Task: estimate the LAK on r2SCAN geometries result for an O atom (neighbours Ga at 1.83 Å (which has 4 O), Zn at 1.89 Å (5 O), In at 2.16 Å (5 O); 2.97 Å from the defect) at an O vacancy (charge 0; the missing O was bonded to 2 In and 1 Ga; nearest metals Ga at 1.5 Å, In at 2.4 Å, In at 2.5 Å, Zn at 2.9 Å and Ga at 2.9 Å) in amorphous indium gallium zinc oxide with an atomic ratio of In:Ga:Zn = 2:3:1 (remark: such values missed their lab check; a learned potential made the glass; the sign means little, as η is near 1).
Answer: quadrupole coupling C_Q of ¹⁷O 4.13 MHz and field-gradient asymmetry η 1

Task: estimate the r²SCAN result for a Si dangling bond (backed by three Si, a model of the Pb1 centre) with added S near the interface of interface between Si4O5N2 and Si(001) (1.1 Å from interface 2 on the Si side) (remark: one site in one model; a lower structure may be missing; the passivant also bonds to other atoms; the same calculation in HSE06 missed its lab check).
Answer: transition level above valence band of Si (+1/0) 0.32 eV and transition level above valence band of Si (0/-1) 0.60 eV

Task: estimate the r2SCAN+rVV10//rev-vdW-DF2 result for NH2NH adsorbed on the Ru(10-15) surface with 1.8 preadsorbed EtCp ligands per nm² (in-plane cell area 1.69 nm²) (remark: the same calculation in rev-vdW-DF2 missed its lab check on clean surfaces; the clean surface was searched harder than the layer; the clean surface's cell may differ in width).
Answer: change in adsorption energy from the clean surface (positive if weaker) 0.23 eV

Task: estimate the HSE06 result for a vanadium dopant on a Zr site in monoclinic zirconia (charge -1, spin 1, about C1 symmetry, nucleus: V with 7 O at 2.02 to 2.33 Å, part of the defect and with the most spin) (remark: transition-metal guests' couplings missed their lab check; the orbital term is left out, and may be large).
Answer: isotropic ⁵¹V hyperfine coupling a -141 MHz and axial ⁵¹V hyperfine coupling b (A∥ = a + 2b) 22.3 MHz

Q: What does harmonic transition-state theory on r2SCAN+rVV10//rev-vdW-DF2 give for the conversion of Mo(NH2)Cl5* and H* to Mo(NH2)Cl4* and HCl* on the mixed Mo–N termination of β-Mo2N(001) (remark: the same calculation in rev-vdW-DF2 missed its lab check on barriers; may include the slab's own magnetism; a much lower path may exist; only an estimate, as no saddle converged)?
A: The log10 of the forward rate constant in s⁻¹ (200 °C, per site at unit coverages) is -4.2, the log10 of the forward rate constant in s⁻¹ (300 °C, per site at unit coverages) is -1.3, the log10 of the forward rate constant in s⁻¹ (400 °C, per site at unit coverages) is 0.8 and the log10 of the backward rate constant in s⁻¹ (300 °C, per site at unit coverages) is -10.3.

Q: What does PBE0-D3(BJ)/SMD//B3LYP-D4 give for the aqueous cleavage of the Zn-O bond of Zn(OH)(H2O)2-OIn(OH)2(H2O) (a cluster model of an oxide of In, Ga, Zn or Sn, such as IGZO or ITO) by HCl (3 further explicit waters, etchant at 1 mol/L, its parts already together, a path on which the metal first binds the new group) (remark: this method missed its lab check; includes the metal's uptake of water; the metal may hold too few waters; forms with a further bridge, which can be much lower, were left out)?
A: The Gibbs energy of the reactant complex relative to the separated reactants (25 °C) is -59.2 kJ/mol, the Gibbs energy of the first transition state relative to the separated reactants (Zn-Cl forms, 25 °C) is -47.5 kJ/mol, the Gibbs energy of the intermediate relative to the separated reactants (with the bond whole and a new group other than water on the metal, 25 °C) is -89.5 kJ/mol, the Gibbs energy of the second transition state relative to the separated reactants (Zn-O forms and Zn-O breaks, 25 °C) is -43.4 kJ/mol and the Gibbs energy of the product complex relative to the separated reactants (25 °C) is -75.8 kJ/mol.

Q: What does transition-state theory with Eckart tunneling on PBE0-D3(BJ)//ωB97X-D3(BJ) give for the gas-phase oxidative addition NbCp(CO)3 + SiH2Cl2 → Nb(SiH2Cl)CpCl(CO)3 (remark: the same calculation in ωB97M-V missed its lab check on rates; part of the path wasn't followed, so the barrier may be higher; overstated, as the saddle lies below the reactants; may be far slower at low pressure)?
A: The log10 of the rate constant in cm³ molecule⁻¹ s⁻¹ (100 °C, high-pressure limit) is -12.3, the log10 of the rate constant in cm³ molecule⁻¹ s⁻¹ (200 °C, high-pressure limit) is -13.0, the log10 of the rate constant in cm³ molecule⁻¹ s⁻¹ (300 °C, high-pressure limit) is -13.5 and the log10 of the rate constant in cm³ molecule⁻¹ s⁻¹ (400 °C, high-pressure limit) is -13.8.

Q: What does ωB97M-V/SMD//B3LYP-D4 give for the intermediate in the aqueous cleavage of the Ge-Ge bond of Ge(GeH3)(OH)2-GeH3 (a cluster model of germanium) by HF2⁻ with NH4⁺ (3 further explicit waters, etchant at 1 mol/L, its parts already together, direct path with no adduct; at this point: with the bond broken and a new group on the center)?
A: The intrinsic atomic orbital charge on the leaving Ge is -0.40 e.

Task: estimate the HSE06 result for interstitial O near the interface of SiO2 on the polar faces of Al0.25Ga0.75N (0.5 Å into the amorphous SiO2 from interface 2, the N face, (000-1), of Al0.25Ga0.75N against SiO2, bonded to 1 Ga + 1 Si at charge +2, bonded to 1 Ga + 1 Si at charge -2) (remark: one site in one model; the defect moves or rebonds away from this site; this method missed its lab check).
Answer: transition level above valence band of Al0.25Ga0.75N (+1/0) 0.97 eV, transition level below conduction band of Al0.25Ga0.75N (+1/0) 2.75 eV, transition level above valence band of amorphous SiO2 (+1/0) 1.82 eV and transition level below conduction band of amorphous SiO2 (+1/0) 5.65 eV

Task: estimate the PBEsol result for polar orthorhombic (Pca21) Hf0.5Zr0.5O2 with Ga on 12.5% of the cation sites and compensating vacancies on 3.12% of the O sites (clamped to the polar phase's (001) plane at 0% biaxial strain, in its own lowest orientation, one quasi-random Hf14Zr14Ga4O62 cell) (remark: not checked against measurements).
Answer: energy relative to the polar Pca21 film 0.0 meV per formula unit

Q: What does HSE06 on r2SCAN geometries give for a Zn atom (bonded to 4 O and 1 H; to 4 O without the defect; 1.67 Å from the defect) at an O vacancy holding one H (charge +1; as H on metal; the missing O was bonded to 2 Ga and 2 Zn; nearest metals Zn at 1.7 Å, Ga at 1.9 Å, Ga at 2.3 Å, Zn at 2.4 Å and Ga at 3.4 Å) in amorphous indium gallium zinc oxide with an atomic ratio of In:Ga:Zn = 1:3:2 (remark: such values missed their lab check; a learned potential made the glass)?
A: The quadrupole coupling C_Q of ⁶⁷Zn is -15.7 MHz.

Task: estimate the rev-vdW-DF2 result for Al(CH3CH(CH2)CH3)3 on Al-terminated NiAl(100) (remark: this method missed its lab check; some starts fell apart, so it may be short-lived).
Answer: adsorption energy (negative if bound) -1.78 eV and formation energy (against Al(s), CH4(g) and H2(g)) 6.02 eV

Task: estimate the B3LYP-D4/C-PCM result for TS2 of the aqueous TaO(OH)2-OTaO(OH)2 + F⁻ reaction (Ta–O cleavage, cluster model of Ta2O5) (2 further explicit waters, etchant at 1 mol/L, a path on which the metal first binds the new group; at this point: Ta-O breaks).
Answer: Ta-O distance (bond to the leaving group) 3.074 Å and magnitude of the imaginary frequency 68 cm-1

Task: estimate the HSE06 result for oxygen vacancy with 2 incorporated fluorine atoms near the interface of monoclinic HfO2(001) on amorphous SiO2 (0.6 angstroms inside the SiO2 (amorphous) from interface 1) (remark: one site in one model).
Answer: net spin moment (charge state +2) 0.00 μB

Q: What does LAK ΔSCF on r2SCAN geometries give for an O atom (neighbours Ga at 1.89 Å (which has 4 O), Ga at 1.93 Å (4 O), In at 2.30 Å (6 O), In at 2.32 Å (5 O)) in amorphous In-Ga-O with In:Ga = 3:1 (no defects, quench #6) (remark: not checked against measurements; a learned potential made the glass)?
A: The core-level O 1s binding-energy shift (relative to its element's mean in the defect-free film) is 1.02 eV.

Q: What does PBEsol on rescaled r2SCAN geometries give for the interstitial-substitutional H-P pair (P on the Mo site) in molybdenum (Mo) (Im-3m, no. 229) (3.63 Å pair in a 108-site cell, 1 host atom common to both first shells, H–Mo coordination number 4) (remark: not checked against measurements)?
A: The binding energy (positive if they attract) is 0.026 eV.